{"compound": "Ta4Pd", "space_group": "Fmmm", "system": "(010) surface, 9.0 Å film", "method": "r2SCAN meta-GGA", "DOS within ~0.2 eV of E_F [states/eV per atom]": 0.955}
{"compound": "NiCu3", "system": "(001) film, about 13 Å thick ({10-10} on the underlying hexagonal axes), with Fe for the outermost Cu", "method": "HSE06 hybrid DFT", "DOS within ~0.2 eV of E_F [states/eV per atom]": 0.285, "near-E_F spin polarization [%]": -16.76, "maximum local spin moment [μB]": 3.316}
{"compound": "FeTi4", "space_group": "I4/m", "system": "(101) slab, 11.0 Å film", "method": "DFT (PBEsol)", "DOS within ~0.2 eV of E_F [states/eV per atom]": 1.177}
{"compound": "Sr2CaMg3", "space_group": "P4/mmm", "system": "(110) surface, 8.6 Å film", "method": "DFT (PBEsol)", "DOS within ~0.2 eV of E_F [states/eV per atom]": 1.026}
{"compound": "SnAuPd4", "space_group": "C2/m", "system": "(110) slab, 10.7 Å film", "method": "HSE06 hybrid DFT", "DOS within ~0.2 eV of E_F [states/eV per atom]": 0.295}
{"compound": "Ir3InAl2", "space_group": "P4/mmm", "system": "(110) surface, 4.2 Å film", "method": "DFT (PBEsol)", "DOS within ~0.2 eV of E_F [states/eV per atom]": 0.836}
{"compound": "VCu2S4", "space_group": "P-42m", "system": "two-dimensional structure, 1 layer", "method": "DFT-LDA", "DOS within ~0.2 eV of E_F [states/eV per atom]": 0.922}
{"compound": "Pt2RhTi3", "space_group": "P4/mmm", "method": "r2SCAN meta-GGA", "DOS within ~0.2 eV of E_F [states/eV per atom]": 1.075}